## gas-phase dissociation BMe(OH)2⁺ → BMe(OH)⁺ + OH
ωB97M-V//ωB97X-D3(BJ) results
remark: not checked against measurements
dissociation energy at 0 K: 1.87 eV

## loss of H⁺ from gas-phase SiH3(CF3)⁺ leaving neutral SiH2(CF3)
ωB97M-V//ωB97X-D3(BJ) results
remark: not checked against measurements; the ion is at best metastable
dissociation energy at 0 K: 6.61 eV

## gas-phase dissociation MoCpCl(CO)⁺ → MoCp(CO)⁺ + Cl
ωB97M-V//ωB97X-D3(BJ) results
remark: not checked against measurements; a ground state's spin is unsure
dissociation energy at 0 K: 3.99 eV

## gas-phase dissociation SiPh⁺ → Si⁺ + Ph
ωB97M-V//ωB97X-D3(BJ) results
remark: not checked against measurements
dissociation energy at 0 K: 5.11 eV

## removal of one neutral chlorine atom from gaseous HfCl(OH)2⁻ to leave Hf(OH)2⁻
ωB97M-V//ωB97X-D3(BJ) results
remark: not checked against measurements
dissociation energy at 0 K: 5.67 eV

## gas-phase dissociation GaMe2(OPh)⁻ → GaMe(OPh) + CH3⁻
ωB97M-V//ωB97X-D3(BJ) results
remark: not checked against measurements
dissociation energy at 0 K: 3.59 eV

## gas-phase dissociation HfCp2F2⁺ → HfCp2F⁺ + F
ωB97M-V//ωB97X-D3(BJ) results
remark: not checked against measurements
dissociation energy at 0 K: 3.67 eV

## the gas-phase dissociation RuCp⁻ → Ru + Cp⁻
ωB97M-V//ωB97X-D3(BJ) results
remark: not checked against measurements; a ground state's spin is unsure; an atom's spin-orbit lowering may be too small
dissociation energy at 0 K: 2.02 eV

## dissociation of RhH⁺ into Rh and H⁺ in the gas phase
ωB97M-V//ωB97X-D3(BJ) results
remark: not checked against measurements; a ground state's spin is unsure; an atom's spin-orbit lowering may be too small
dissociation energy at 0 K: 8.18 eV

## the gas-phase dissociation AsH2(OSiMe3)⁻ → AsH(OSiMe3) + H⁻
ωB97M-V//ωB97X-D3(BJ) results
remark: not checked against measurements
dissociation energy at 0 K: 2.15 eV

## the gas-phase dissociation MoFCl⁺ → MoCl⁺ + F
ωB97M-V//ωB97X-D3(BJ) results
remark: not checked against measurements
dissociation energy at 0 K: 4.35 eV

## gas-phase dissociation Rh(allyl)(CO)3⁺ → Rh(CO)3⁺ + allyl
ωB97M-V//ωB97X-D3(BJ) results
remark: not checked against measurements
dissociation energy at 0 K: 2.29 eV

## gas-phase dissociation GaH2(NEt2)⁻ → GaH2 + NEt2⁻
ωB97M-V//ωB97X-D3(BJ) results
remark: not checked against measurements; the ion is at best metastable
dissociation energy at 0 K: 2.64 eV

## gas-phase dissociation InMe(OiPr)⁻ → InMe + OiPr⁻
ωB97M-V//ωB97X-D3(BJ) results
remark: not checked against measurements
dissociation energy at 0 K: 1.95 eV

## gas-phase dissociation GaMe2(OCH2CF3)⁺ → GaMe(OCH2CF3)⁺ + CH3
ωB97M-V//ωB97X-D3(BJ) results
remark: not checked against measurements
dissociation energy at 0 K: 0.66 eV

## gas-phase dissociation MoO(NMe2)⁺ → MoO⁺ + NMe2
ωB97M-V//ωB97X-D3(BJ) results
remark: not checked against measurements; a ground state's spin is unsure
dissociation energy at 0 K: 3.99 eV